Crystal & Case & Functional & Remark & Desorption energy E$_{des}$ of the volatile product [eV] \\
\hline
Si(111), with one F on each top Si atom & etch step (*Si)SiF3 + HCl(g) → *SiH + SiClF3(g) (HCl breaking the last Si-Si back bond; once the site has reacted with 2 F2), 1.15 nm² cell & rev-vdW-DF2//r²SCAN+rVV10 & not checked against measurements; a better way to the gas may need less; an adsorbed atom starts beneath the surface; may include the relief of strain in an etched pit; other bonds change too; the product probably lies well above its usual form & 0.37 \\
a-SiO$_{2}$ (4.1 OH/nm²) & etch step (*O)SiF3 + CF4(g) → *OCF3 + SiF4(g) (CF4 breaking the last Si-O back bond; once the site has reacted with 2 HF), at the Si that starts bonded to F at 1.56, F at 1.57, F at 1.57 and O at 1.60 Å, whose 1.60 Å bond breaks, 1.45 nm² cell & HSE06-D3(BJ)//r²SCAN+rVV10 with a ωB97M-V cluster correction & not checked against measurements; a better way to the gas may need less; one patch of a glass that a learned potential made; one site of one small amorphous model; the surface is metastable, as it has a lower form & 0.27 \\